Calculations on a Ga atom (bonded to 4 O; 3.68 Å from the defect) at an O vacancy holding one H (charge -1; as H on metal; the missing O was bonded to 1 In, 1 Ga and 1 Zn; nearest metals Zn at 1.6 Å, Ga at 2.1 Å, In at 2.7 Å, In at 3.6 Å and In at 3.7 Å) in InGaZnO4 (amorphous, low density, 5.24 g/cm³) with HSE06 on r²SCAN geometries (remark: such values missed their lab check; a learned potential made the glass; metals trap two of the electrons, and in HSE06 such forms are almost never as stable as charge +1; includes a lasting rearrangement of the glass) yield a quadrupole coupling C_Q of ⁷¹Ga of 14.0 MHz.
Calculations on a C atom (in CH3; bonded to 3 H, and to Si of the surface) of reacted InMe3 (split into C2H6In (on O) and CH3 (on Si)) on CH3-functionalized a-SiO2 with 4.1 Si-CH3 sites per nm² (adsorbate coverage of 0.69 per nm²) with PBEsol ΔSCF on r²SCAN+rVV10 geometries (remark: its lab check passed, but had no case like this; one small patch, and a learned potential made the glass; other products may be lower) yield a core-level C 1s binding energy (from the vacuum level of the adsorbate-free surface, calibrated to one measured line) of 289.74 eV.